Computed values

Task: estimate the r²SCAN+rVV10//rev-vdW-DF2 result for the reaction Ru(dmpd)2(g) + 14 O2(g) → Ru(s) + 14 CO2(g) + 11 H2(g) (dmpd: 2,4-dimethylpentadienyl) (remark: this method missed its lab check, putting depositions too far uphill).
Answer: electronic contribution to the reaction energy -52.63 eV, ΔrG at 200 °C, pi = 1 bar for every gas -59.79 eV, ΔrG at 300 °C, pi = 1 bar for every gas -60.95 eV and ΔrG at 400 °C, pi = 1 bar for every gas -62.13 eV

Task: estimate the RPBE//rev-vdW-DF2 result for the reaction 2 NiCp2(g) + 1/2 Si2Cl6(g) + 7/2 H2(g) → Ni2Si(s) + 4 CpH(g) + 3 HCl(g) (remark: this method missed its lab check, putting depositions too far uphill).
Answer: electronic contribution to the reaction energy -1.45 eV, ΔrG at 200 °C, pi = 1 bar for every gas -2.16 eV, ΔrG at 300 °C, pi = 1 bar for every gas -2.36 eV and ΔrG at 400 °C, pi = 1 bar for every gas -2.55 eV

Task: estimate the optB88-vdW//rev-vdW-DF2 result for the reaction MoH2(EtCp)2(g) + 7 HCHO(g) → Mo(s) + 7 C2H2(g) + 7 CO(g) + 10 H2(g) (remark: this method missed its lab check, putting depositions too far uphill).
Answer: electronic contribution to the reaction energy 19.65 eV, ΔrG at 200 °C, pi = 1 bar for every gas 6.39 eV, ΔrG at 300 °C, pi = 1 bar for every gas 4.11 eV and ΔrG at 400 °C, pi = 1 bar for every gas 1.81 eV

Task: estimate the rev-vdW-DF2 result for the reaction 8 AlH3(N(CH3)3)(g) + RuCl2(CO)3(g) → RuAl6(s) + 2 AlCl(g) + 8 N(CH3)3(g) + 3 CO(g) + 12 H2(g) (remark: this method missed its lab check, putting depositions too far uphill).
Answer: electronic contribution to the reaction energy 0.94 eV, ΔrG at 200 °C, pi = 1 bar for every gas -9.30 eV, ΔrG at 300 °C, pi = 1 bar for every gas -11.27 eV and ΔrG at 400 °C, pi = 1 bar for every gas -13.26 eV